Simulation summary

Calculations on MgPo (magnesium polonide) (No. 216) with r2SCAN+rVV10 yield a computed bandgap energy of 1.74 eV.